First-principles data

Formula & Method & Remark & Barrier height for holes going from the film to the substrate [eV] & Barrier height for electrons going from the substrate to the film [eV] & observed \\
\hline
CaPtF$_6$(01-12) on top of Sr$_3$V$_2$O$_8$(01-12), lattice match 2 & r2SCAN+rVV10 with HSE06 band edges & - & -1.19 & -1.77 & - \\
IrAs$_3$(110) on top of NaBr(110), lattice match 2 & r2SCAN+rVV10 with HSE06 band edges & - & 3.92 & -0.688 & - \\
LaCuO$_2$(01-12) on top of CuGaO$_2$(01-12) & r2SCAN+rVV10 with HSE06 band edges & - & -1.11 & 0.270 & - \\
La$_2$O$_2$S(0001) on top of Y$_2$Ge$_2$O$_7$(100) & r2SCAN+rVV10 with HSE06 band edges & - & 2.36 & 0.611 & - \\
Sm$_2$O$_2$S(0001) on top of WSe$_2$(0001), lattice match 2 & r2SCAN+rVV10 with HSE06 band edges & 4f levels left out & -1.05 & 1.47 & - \\
Bi$_2$O$_2$Se(112) on top of K$_3$As(0001), lattice match 2 & r2SCAN+rVV10 with HSE06 band edges & - & -0.714 & -0.494 & - \\
CdO(100) on top of ZnSiO$_3$(110) & r2SCAN+rVV10 with HSE06 band edges & - & 2.14 & -2.54 & - \\
P21/m V2O5(001) on Pbcn MgTe2O5(010) & r2SCAN+rVV10 with HSE06 band edges & - & -2.14 & -2.58 & - \\
tetragonal PbTiO$_3$(100) on top of AlNbO$_4$(001) & r2SCAN+rVV10 with HSE06 band edges & - & 1.40 & -0.862 & - \\
LaBO$_3$(101) on top of Bi$_4$Si$_3$O$_{12}$(100) & r2SCAN+rVV10 with HSE06 band edges & - & -0.287 & 1.61 & - \\
Sb$_2$Te$_3$(0001) on top of MgSiN$_2$(010) & r2SCAN+rVV10 with HSE06 band edges & - & 1.54 & -3.84 & - \\
CaCO$_3$(10-14) on top of CdP$_2$(100) & r2SCAN+rVV10 with HSE06 band edges & - & -2.87 & 2.15 & - \\
SrCaSn(100) on top of Ba$_2$HfS$_4$(001) & r2SCAN+rVV10 with HSE06 band edges & - & 2.41 & 1.41 & - \\
P-31m Li2ZrF6(10-11) on P63/mmc MoTe2(0001) & r2SCAN+rVV10 with HSE06 band edges & - & -6.72 & 1.05 & - \\
R-3m LiCoO2(0001) on Pca21 ZrO2(210) & r2SCAN+rVV10 with HSE06 band edges & - & 0.910 & -0.338 & the interface of ZrO2 with LiCoO2: valence band offset = 1.7 eV (in size, film, ZrO2 sputter-deposited on LiCoO2, XPS core levels) \\
K$_3$OI(100) on top of CaS(100), lattice match 2 & r2SCAN+rVV10 with HSE06 band edges & - & 0.262 & -0.778 & - \\